First-principles data

With rev-vdW-DF2, we obtain for TaMoS4 in P-6m2, No. 187 a calculated bandgap energy of 0.00 eV.
When HfTiO4 (orthorhombic, Pbcn) is measured, the optical gap is 3.42 eV (film, annealed, indirect allowed transition, XPS Hf:Ti 0.38:0.62, optical absorption). Calculations on HfTiO4 in I-4m2, No. 119 (+1.5% biaxial strain in the (001) plane) with PBEsol yield a calculated bandgap energy of 2.11 eV.
Calculations on TiSi2O6 in C2, No. 5 (+1.6% biaxial strain in the (001) plane) with PET-MAD-S 1.6+D3(BJ) (machine-learned potential) yield an elastic strain energy of 1.314 meV/atom and a half-trace of the in-plane stress tensor (compression negative) of 0.871 GPa.
Calculations on InAlSb2 in P3m1, No. 156 (-1% uniaxial strain along [11-20]) with PBEsol yield a V/N of 31.7 A^3/atom.